First-principles data

* isolated neutral Cr–Te atom pair, lowest state found, referenced to the free atoms: scalar-relativistic PBE0 (remark: not checked against measurements) pair potential V(r) at r = 0.7 Å 631.9 eV, pair potential V(r) at r = 0.8 Å 394.8 eV, pair potential V(r) at r = 0.9 Å 257.8 eV, pair potential V(r) at r = 1 Å 170.2 eV, pair potential V(r) at r = 1.1 Å 112.0 eV, pair potential V(r) at r = 1.2 Å 73.48 eV
* aqueous cleavage of the Si-O bond of Si(OH)2-O in the ring Si(OH)2O(SiH2O) (a cluster model of strained SiO2) by water (helped by H3PO4), extra explicit waters: 3, etchant: 1 M, mechanism: associative: r2SCAN-D4/SMD//B3LYP-D4 (remark: this method missed its lab check) largest free energy barrier at 25 °C measured from the reactants or any preceding minimum 32.5 kJ/mol, log10 of the Eyring rate constant per bond (s⁻¹) at 25 °C and 1 M etchant 7.1